Relaxed structures from a DFT study of Sb on As's site at the As core of the Lomer edge dislocation in GaAs (F-43m)

They can include metastable forms and reference structures, such as a clean host or a free molecule. Learned potentials proposed many of the starting structures, and made any amorphous part.

The defect in the dipole's cell (As279Ga280Sb), relaxed in r2SCAN:
560
Lattice="19.9079 -20.1493 -2.0116 19.9108 20.1493 1.9971 0 0 16.0337" pbc="T T T"
Ga 19.95 -18.003 -0.007
As 22.043 -16.566 -0.008
As 18.073 -16.512 -0.007
Ga 20.439 -12.251 -0.008
Ga 24.43 -12.286 -0.009
Ga 16.544 -12.142 -0.006
Ga 12.63 -11.978 -0.005
As 26.51 -10.886 -0.01
As 18.53 -10.756 -0.007
As 22.452 -10.814 -0.009
As 10.616 -10.67 -0.005
As 14.637 -10.678 -0.006
Ga 8.633 -6.673 -0.003
Ga 12.598 -6.671 -0.005
Ga 16.497 -6.565 -0.006
Ga 20.365 -6.481 -0.008
Ga 24.375 -6.472 -0.01
Ga 28.473 -6.383 -0.011
Ga 32.585 -6.384 -0.012
As 10.615 -5.36 -0.004
As 6.727 -5.222 -0.003
As 14.504 -5.223 -0.005
As 18.354 -5.038 -0.007
As 22.314 -5.032 -0.009
As 26.359 -4.981 -0.01
As 34.694 -4.976 -0.012
As 30.532 -4.862 -0.011
Ga 9.396 -1.238 -0.004
Ga 11.829 -1.238 -0.004
Ga 5.553 -0.822 -0.002
Ga 15.667 -0.821 -0.007
Ga 23.638 -0.77 -0.011
Ga 1.542 -0.742 -0.001
Ga 19.668 -0.743 -0.008
Ga 27.945 -0.708 -0.008
Ga 37.327 -0.697 -0.014
Ga 33.236 -0.617 -0.012
As 19.554 -19.404 1.997
Ga 18.291 -15.096 1.997
Ga 22.257 -15.143 1.996
As 20.328 -13.674 1.996
As 24.345 -13.739 1.995
As 16.478 -13.517 2
Ga 18.528 -9.363 1.998
Ga 22.453 -9.369 1.995
Ga 26.5 -9.397 1.994
Ga 10.616 -9.328 1.999
Ga 14.625 -9.332 1.998
As 8.607 -8.014 2.001
As 12.625 -8.013 1.998
As 16.577 -7.934 1.998
As 20.468 -7.903 1.997
As 24.463 -7.932 1.995
As 28.512 -7.879 1.994
Ga 10.614 -4.027 2
Ga 6.844 -3.862 2.001
Ga 14.386 -3.862 1.999
Ga 18.157 -3.626 1.997
Ga 22.119 -3.617 2.008
Ga 26.224 -3.528 1.994
Ga 34.832 -3.52 1.992
Ga 30.543 -3.381 2.005
As 8.79 -2.511 2
As 12.439 -2.512 2
As 5.12 -2.213 2.002
As 16.109 -2.212 1.997
As 20.046 -2.15 1.996
As 24.043 -2.143 2.008
As 28.259 -2.062 2.02
As 36.993 -2.117 1.99
As 32.831 -2.024 1.992
Ga 8.182 1.91 2.002
Ga 13.046 1.91 1.999
Ga 4.053 2.098 2.004
Ga 17.174 2.1 1.998
Ga 21.187 2.145 2.002
Ga 35.924 2.207 1.99
Ga 28.789 2.67 1.988
Ga 32.266 2.69 1.996
As 10.614 3.106 2.001
As 6.239 3.466 2.002
As 14.989 3.468 1.999
As 19.094 3.585 1.998
As 23.043 3.665 2.014
As 34.287 3.938 1.995
As 26.783 3.958 2.015
As 30.52 4.274 1.991
Ga 8.6 7.716 2.001
Ga 12.633 7.716 2
Ga 16.71 7.865 1.999
Ga 20.7 7.905 1.997
Ga 24.596 8.011 1.998
Ga 28.512 8.175 1.993
As 10.617 9.241 2
As 14.63 9.264 1.999
As 18.686 9.339 1.998
As 22.609 9.399 1.996
As 26.503 9.473 1.995
Ga 24.644 13.587 1.995
Ga 16.765 13.681 1.999
Ga 20.774 13.675 1.997
As 18.824 15.123 1.997
As 22.786 15.113 1.996
Ga 25.104 2.275 2.097
Ga 19.949 -18.004 4.001
As 22.042 -16.566 4
As 18.072 -16.512 4.001
Ga 20.439 -12.251 4.001
Ga 24.431 -12.286 3.999
Ga 16.544 -12.141 4.003
Ga 12.63 -11.977 4.003
As 26.51 -10.887 3.998
As 18.531 -10.755 4.002
As 22.452 -10.815 3.999
As 10.621 -10.663 4.007
As 14.637 -10.678 4.003
Ga 8.633 -6.672 4.005
Ga 12.599 -6.67 4.002
Ga 16.496 -6.565 4.003
Ga 20.361 -6.486 4.005
Ga 24.377 -6.474 4
Ga 28.47 -6.384 3.999
Ga 32.588 -6.387 4
As 10.615 -5.359 4.004
As 6.727 -5.222 4.005
As 14.505 -5.222 4.003
As 18.354 -5.04 4.002
As 22.311 -5.043 4.009
As 26.357 -4.981 4
As 34.694 -4.976 3.996
As 30.534 -4.87 4.005
Ga 9.398 -1.237 4.004
Ga 11.833 -1.238 4.005
Ga 5.553 -0.822 4.007
Ga 15.677 -0.821 4.002
Ga 1.54 -0.742 4.008
Ga 19.689 -0.744 4
Ga 23.726 -0.698 3.999
Ga 37.323 -0.698 3.994
Ga 27.832 -0.622 4.002
Ga 33.232 -0.621 3.996
As 7.749 0.529 4.006
As 13.48 0.53 4.003
As 3.676 0.694 4.008
As 17.553 0.695 4.001
As 21.584 0.744 4.003
As 25.62 0.819 4.033
As 35.429 0.818 3.994
As 29.284 1.347 4
As 31.772 1.346 3.996
Ga 10.615 4.632 4.005
Ga 6.402 4.909 4.006
Ga 14.829 4.91 4.003
Ga 18.882 5.01 4.002
Ga 22.837 5.073 4.014
Ga 26.692 5.33 4.01
Ga 34.374 5.309 3.999
Ga 30.524 5.577 3.995
As 8.581 6.212 4.005
As 12.65 6.212 4.004
As 16.793 6.412 4.003
As 20.803 6.489 4.007
As 24.665 6.637 4.003
As 32.535 6.837 3.996
As 28.527 6.855 4.006
Ga 10.618 10.744 4.005
Ga 14.643 10.753 4.004
Ga 18.687 10.785 4.002
Ga 22.611 10.793 4
Ga 26.515 10.819 3.999
As 16.677 12.221 4.003
As 24.563 12.219 3.999
As 12.632 12.27 4.005
As 20.67 12.252 4.001
Ga 22.982 16.526 4
Ga 19.013 16.554 4.002
As 21.093 18.002 4.001
As 19.553 -19.404 6.005
Ga 18.29 -15.097 6.005
Ga 22.256 -15.143 6.004
As 20.327 -13.675 6.004
As 24.345 -13.74 6.003
As 16.475 -13.52 6.006
Ga 18.527 -9.364 6.008
Ga 22.453 -9.371 6.004
Ga 26.5 -9.398 6.003
Ga 10.621 -9.319 6.008
Ga 14.625 -9.332 6.007
As 8.607 -8.012 6.01
As 12.629 -8.008 6.008
As 16.577 -7.934 6.007
As 20.467 -7.907 6.008
As 24.463 -7.934 6.004
As 28.511 -7.88 6.003
Ga 10.615 -4.028 6.008
Ga 6.845 -3.862 6.009
Ga 14.387 -3.862 6.008
Ga 18.159 -3.626 6.005
Ga 22.128 -3.6 6.005
Ga 26.219 -3.522 6.003
Ga 34.83 -3.52 6
Ga 30.529 -3.366 6.002
As 8.791 -2.51 6.008
As 12.44 -2.512 6.009
As 5.12 -2.213 6.011
As 16.111 -2.213 6.006
As 20.048 -2.15 6.005
As 24.057 -2.121 6.003
As 36.991 -2.117 5.999
As 28.225 -2.028 6.005
As 32.827 -2.024 6.001
Ga 8.182 1.91 6.01
Ga 13.049 1.91 6.007
Ga 4.053 2.097 6.012
Ga 17.179 2.099 6.005
Ga 21.191 2.148 6.006
Ga 25.127 2.208 6.02
Ga 35.922 2.206 5.998
Ga 28.789 2.685 6.004
Ga 32.258 2.682 6.001
As 10.615 3.105 6.009
As 6.239 3.466 6.01
As 14.992 3.467 6.007
As 19.096 3.586 6.006
As 23.065 3.642 6.008
As 26.767 3.938 6.004
As 34.281 3.933 6.001
As 30.524 4.279 6.001
Ga 8.6 7.716 6.009
Ga 12.633 7.716 6.009
Ga 16.709 7.866 6.007
Ga 20.697 7.91 6.009
Ga 24.596 8.015 6.005
Ga 28.517 8.185 6.009
As 10.616 9.24 6.009
As 14.63 9.264 6.008
As 18.684 9.342 6.008
As 22.608 9.401 6.005
As 26.504 9.477 6.005
Ga 24.644 13.588 6.003
Ga 16.765 13.682 6.007
Ga 20.774 13.676 6.005
As 18.823 15.123 6.006
As 22.786 15.114 6.004
Ga 19.948 -18.004 8.01
As 22.042 -16.566 8.008
As 18.072 -16.512 8.009
Ga 20.438 -12.252 8.009
Ga 24.431 -12.287 8.007
Ga 16.543 -12.143 8.01
Ga 12.629 -11.977 8.012
As 26.51 -10.888 8.007
As 18.529 -10.758 8.01
As 22.452 -10.816 8.008
As 10.621 -10.663 8.009
As 14.637 -10.679 8.011
Ga 8.633 -6.672 8.014
Ga 12.599 -6.67 8.013
Ga 16.497 -6.565 8.011
Ga 20.365 -6.48 8.009
Ga 24.377 -6.472 8.007
Ga 28.468 -6.382 8.006
Ga 32.584 -6.382 8.005
As 10.615 -5.359 8.013
As 6.727 -5.221 8.014
As 14.505 -5.221 8.012
As 18.354 -5.039 8.009
As 22.317 -5.032 8.008
As 26.356 -4.979 8.006
As 34.693 -4.976 8.005
As 30.526 -4.859 8.006
Ga 9.399 -1.237 8.012
Ga 11.833 -1.237 8.013
Ga 5.553 -0.822 8.015
Ga 15.678 -0.821 8.01
Ga 1.54 -0.742 8.016
Ga 19.691 -0.743 8.009
Ga 23.729 -0.701 8.007
Ga 37.322 -0.698 8.003
Ga 27.821 -0.622 8.007
Ga 33.231 -0.621 8.005
As 7.749 0.529 8.014
As 13.481 0.53 8.011
As 3.676 0.694 8.016
As 17.554 0.695 8.009
As 21.586 0.745 8.008
As 25.623 0.816 8.008
As 35.428 0.818 8.003
As 29.281 1.345 8.006
As 31.768 1.344 8.005
Ga 10.616 4.631 8.013
Ga 6.402 4.908 8.014
Ga 14.83 4.909 8.011
Ga 18.883 5.01 8.01
Ga 22.848 5.06 8.009
Ga 26.681 5.311 8.007
Ga 34.371 5.306 8.004
Ga 30.525 5.58 8.006
As 8.581 6.211 8.013
As 12.65 6.211 8.012
As 16.794 6.412 8.011
As 20.81 6.482 8.009
As 24.664 6.635 8.008
As 28.518 6.843 8.006
As 32.535 6.838 8.005
Ga 10.618 10.744 8.014
Ga 14.643 10.752 8.013
Ga 18.685 10.788 8.011
Ga 22.611 10.795 8.008
Ga 26.515 10.823 8.007
As 16.675 12.223 8.012
As 24.563 12.221 8.008
As 12.632 12.268 8.015
As 20.669 12.253 8.01
Ga 22.982 16.526 8.009
Ga 19.012 16.554 8.01
As 21.093 18.002 8.009
As 19.553 -19.404 10.014
Ga 18.291 -15.096 10.014
Ga 22.257 -15.143 10.013
As 20.328 -13.675 10.013
As 24.345 -13.739 10.012
As 16.477 -13.518 10.014
Ga 18.527 -9.365 10.013
Ga 22.453 -9.371 10.011
Ga 26.5 -9.398 10.01
Ga 10.616 -9.327 10.018
Ga 14.625 -9.333 10.015
As 8.606 -8.014 10.018
As 12.625 -8.013 10.017
As 16.577 -7.934 10.015
As 20.467 -7.907 10.01
As 24.463 -7.934 10.01
As 28.511 -7.88 10.009
Ga 10.615 -4.027 10.017
Ga 6.845 -3.861 10.018
Ga 14.387 -3.861 10.017
Ga 18.159 -3.626 10.013
Ga 22.128 -3.6 10.01
Ga 26.219 -3.522 10.01
Ga 34.83 -3.52 10.009
Ga 30.53 -3.366 10.009
As 8.791 -2.51 10.017
As 12.44 -2.511 10.017
As 5.12 -2.213 10.02
As 16.111 -2.212 10.015
As 20.048 -2.15 10.013
As 24.057 -2.121 10.012
As 36.991 -2.117 10.008
As 28.225 -2.028 10.009
As 32.827 -2.024 10.009
Ga 8.182 1.909 10.019
Ga 13.048 1.91 10.015
Ga 4.053 2.097 10.02
Ga 17.178 2.099 10.013
Ga 21.19 2.148 10.01
Ga 25.126 2.21 9.994
Ga 35.922 2.206 10.007
Ga 28.789 2.686 10.009
Ga 32.258 2.682 10.009
As 10.615 3.105 10.017
As 6.239 3.466 10.019
As 14.991 3.467 10.015
As 19.096 3.586 10.013
As 23.064 3.643 10.01
As 26.767 3.939 10.01
As 34.281 3.933 10.008
As 30.524 4.28 10.01
Ga 8.6 7.715 10.018
Ga 12.633 7.716 10.016
Ga 16.71 7.865 10.015
Ga 20.697 7.91 10.009
Ga 24.596 8.015 10.01
Ga 28.517 8.186 10.004
As 10.616 9.239 10.017
As 14.63 9.262 10.016
As 18.684 9.342 10.013
As 22.608 9.401 10.011
As 26.504 9.476 10.01
Ga 24.644 13.589 10.012
Ga 16.764 13.681 10.016
Ga 20.773 13.676 10.014
As 18.823 15.124 10.015
As 22.786 15.114 10.014
Ga 19.95 -18.003 12.018
As 22.043 -16.566 12.017
As 18.073 -16.512 12.018
Ga 20.438 -12.251 12.017
Ga 24.431 -12.286 12.016
Ga 16.544 -12.142 12.019
Ga 12.63 -11.978 12.02
As 26.51 -10.887 12.015
As 18.53 -10.756 12.018
As 22.452 -10.815 12.016
As 10.617 -10.67 12.022
As 14.637 -10.678 12.019
Ga 8.633 -6.673 12.022
Ga 12.598 -6.671 12.02
Ga 16.496 -6.565 12.019
Ga 20.361 -6.486 12.012
Ga 24.377 -6.475 12.013
Ga 28.47 -6.384 12.013
Ga 32.588 -6.387 12.01
As 10.615 -5.36 12.021
As 6.727 -5.222 12.022
As 14.504 -5.223 12.02
As 18.353 -5.04 12.017
As 22.311 -5.044 12.006
As 26.357 -4.981 12.012
As 34.694 -4.976 12.013
As 30.534 -4.869 12.007
Ga 9.398 -1.237 12.021
Ga 11.832 -1.238 12.022
Ga 5.553 -0.822 12.024
Ga 15.676 -0.821 12.019
Ga 1.54 -0.742 12.025
Ga 19.688 -0.745 12.017
Ga 23.723 -0.699 12.016
Ga 37.323 -0.698 12.012
Ga 27.832 -0.622 12.012
Ga 33.232 -0.621 12.013
As 7.749 0.529 12.023
As 13.48 0.53 12.02
As 3.676 0.695 12.025
As 17.552 0.696 12.018
As 21.582 0.744 12.014
As 25.617 0.819 11.982
As 35.429 0.818 12.012
As 29.284 1.348 12.013
As 31.771 1.346 12.015
Ga 10.615 4.631 12.021
Ga 6.402 4.908 12.023
Ga 14.829 4.91 12.019
Ga 18.881 5.01 12.017
Ga 22.836 5.074 12.004
Ga 26.693 5.332 12.003
Ga 34.374 5.309 12.01
Ga 30.525 5.577 12.016
As 8.581 6.211 12.022
As 12.65 6.212 12.02
As 16.792 6.412 12.019
As 20.802 6.49 12.012
As 24.664 6.637 12.012
As 32.535 6.836 12.014
As 28.528 6.857 12.007
Ga 10.618 10.744 12.021
Ga 14.644 10.752 12.019
Ga 18.687 10.785 12.019
Ga 22.611 10.793 12.016
Ga 26.515 10.819 12.016
As 16.677 12.221 12.02
As 24.563 12.219 12.016
As 12.633 12.268 12.019
As 20.67 12.252 12.018
Ga 22.982 16.526 12.018
Ga 19.012 16.554 12.019
As 21.093 18.002 12.018
Ga 25.103 2.281 13.912
As 19.556 -19.404 14.022
Ga 18.29 -15.096 14.022
Ga 22.257 -15.143 14.021
As 20.328 -13.674 14.021
As 24.345 -13.739 14.02
As 16.476 -13.518 14.024
Ga 18.528 -9.363 14.023
Ga 22.453 -9.369 14.02
Ga 26.5 -9.397 14.019
Ga 10.617 -9.327 14.025
Ga 14.625 -9.333 14.024
As 8.606 -8.014 14.026
As 12.625 -8.013 14.024
As 16.577 -7.934 14.023
As 20.468 -7.903 14.021
As 24.463 -7.932 14.019
As 28.512 -7.879 14.018
Ga 10.614 -4.027 14.025
Ga 6.844 -3.862 14.026
Ga 14.386 -3.862 14.024
Ga 18.157 -3.626 14.021
Ga 22.118 -3.618 14.007
Ga 26.225 -3.529 14.019
Ga 34.833 -3.52 14.017
Ga 30.544 -3.381 14.007
As 8.79 -2.511 14.025
As 12.439 -2.512 14.026
As 5.12 -2.213 14.028
As 16.108 -2.212 14.023
As 20.046 -2.15 14.022
As 24.042 -2.144 14.006
As 28.259 -2.06 13.995
As 36.993 -2.117 14.016
As 32.831 -2.024 14.018
Ga 8.182 1.91 14.027
Ga 13.045 1.911 14.023
Ga 4.053 2.098 14.029
Ga 17.174 2.1 14.021
Ga 21.184 2.145 14.015
Ga 35.923 2.207 14.016
Ga 28.788 2.67 14.026
Ga 32.266 2.69 14.014
As 10.614 3.106 14.025
As 6.239 3.466 14.027
As 14.988 3.468 14.023
As 19.092 3.586 14.022
As 23.04 3.665 14.004
As 34.287 3.938 14.014
As 26.784 3.96 13.998
As 30.52 4.273 14.021
Ga 8.6 7.716 14.026
Ga 12.633 7.716 14.025
Ga 16.71 7.865 14.023
Ga 20.7 7.905 14.021
Ga 24.596 8.012 14.018
Ga 28.512 8.175 14.021
As 10.617 9.24 14.025
As 14.63 9.263 14.024
As 18.686 9.339 14.023
As 22.609 9.399 14.02
As 26.503 9.473 14.02
Ga 24.644 13.587 14.02
Ga 16.765 13.681 14.024
Ga 20.774 13.675 14.022
As 18.824 15.123 14.023
As 22.786 15.113 14.022
As 7.749 0.53 16.031
As 13.474 0.531 16.028
As 3.677 0.695 16.033
As 17.539 0.697 16.026
As 21.559 0.743 16.025
Sb 25.667 0.815 16.022
As 35.434 0.817 16.02
As 29.312 1.32 16.024
As 31.795 1.36 16.022
Ga 10.615 4.632 16.03
Ga 6.402 4.909 16.032
Ga 14.829 4.91 16.028
Ga 18.882 5.009 16.027
Ga 22.848 5.065 16.026
Ga 26.675 5.306 16.024
Ga 34.373 5.308 16.021
Ga 30.525 5.577 16.023
As 8.581 6.212 16.03
As 12.65 6.212 16.029
As 16.793 6.412 16.028
As 20.808 6.481 16.026
As 24.665 6.636 16.024
As 28.515 6.837 16.023
As 32.534 6.837 16.022
Ga 10.618 10.744 16.029
Ga 14.643 10.753 16.028
Ga 18.687 10.784 16.028
Ga 22.611 10.792 16.025
Ga 26.515 10.819 16.024
As 16.677 12.221 16.028
As 24.563 12.219 16.024
As 12.632 12.27 16.029
As 20.67 12.251 16.026
Ga 22.982 16.525 16.026
Ga 19.013 16.554 16.027
As 21.093 18.002 16.026
